magnesium cadmium zinc sulfide MgCdZnS3 (space group #186), (10-10)-oriented surface, 10.3 Å thick layer by DFT-PBEsol => ionization energy 4.39 eV
BaRuV2O8 (space group P-3m1), (10-10) surface, 4.8 Å film by DFT-r2SCAN => ionization energy 5.11 eV
barium sulfide BaS3 (space group #41), (100)-oriented surface, 13.7 Å thick layer by DFT-HSE06 => ionization energy 4.92 eV
alpha-LiNbWO6(100) slab, 9.4 Å thick layer by DFT-PBEsol => ionization energy 7.66 eV
aluminum nitride AlN (space group #136), (110)-oriented surface, 16.8 Å thick layer by DFT (LDA) => ionization energy 5.91 eV [lab value: AlN (P63mc): ionisation energy 9.5 eV (air-exposed epitaxial film, unchanged after sputter and anneal, synchrotron ARUPS)]
Ga2PBi(110) slab (space group #122), 6.2 Å thick layer by DFT-r2SCAN => ionization energy 4.70 eV
SnS (space group P212121), (001) surface, 8.3 Å film by DFT-HSE06 (remark: doubtful: the cells may differ in a second way, such as a distortion that only some of them made, so their differences needn't come from the stated change) => ionization energy 5.32 eV [lab value: SnS (Pnma): ionisation energy 4.71 eV (single crystal, 300 K, XPS)]
CdHgTe2 (space group I-42d), (110) surface, 9.2 Å film by r2SCAN+D3(BJ)-ATM => ionization energy 5.31 eV
Hf3S3Se2Te (space group #146), 2D form, thickness of 2 layers by HSE06+D3 (remark: doubtful) => ionization energy 5.90 eV
calcium copper phosphide CaCu4P2 (space group #136), (001)-oriented surface, 3.7 Å thick layer by SOGGA => ionization energy 3.93 eV
SnTaNbO6 (space group Cm), (010) surface, 3.8 Å film by DFT (LDA) => ionization energy 6.85 eV
FeSbSe(010) slab (space group #14), 12.1 Å thick layer by HISS => ionization energy 4.98 eV
cesium zinc indium phosphide CsZnInP2 (space group #12), (010)-oriented surface, 8.3 Å thick layer by BEEF-vdW => ionization energy 3.92 eV
LaOAt (space group #129), 2D form, thickness of 2 layers by r2SCAN+D3(BJ) => ionization energy 6.20 eV
V2AgO6 (space group P-1), (110) surface, 9.9 Å film by DFT-PBEsol => ionization energy 6.63 eV
sodium mercury fluoride NaHgF3 (space group #161), (11-20)-oriented surface, 8.8 Å thick layer by DFT-PBEsol => ionization energy 7.16 eV
In2TeSe (space group Cm), sheet, 2 layers by HSE06+D3 (remark: doubtful) => ionization energy 5.55 eV
Pb2CdSeTe2(11-20) slab (space group #156), 8.7 Å thick layer by MS1 => ionization energy 4.90 eV
Hf2PtSe4Te2 (space group #8), 2D form, 1-layer by HSE06+D3 (remark: doubtful) => ionization energy 5.14 eV
epsilon-InSe (space group P-6m2), sheet, 1 layer by rev-vdW-DF2 => ionization energy 6.17 eV
barium indium telluride BaIn2Te4 (space group #125), (100)-oriented surface, 12.7 Å thick layer by MS-PBEl => ionization energy 5.49 eV
potassium tantalum oxide KTaO3 (space group #148), (11-20)-oriented surface, 5.4 Å thick layer by DFT-HSE06 => ionization energy 6.94 eV
KNaNbOF5 (space group P4/nmm), (100) surface, 11.9 Å film by DFT-r2SCAN => ionization energy 8.39 eV
calcium silver selenide CaAg2Se2 (space group #164), (11-20)-oriented surface, 6.4 Å thick layer by DFT (LDA) => ionization energy 5.00 eV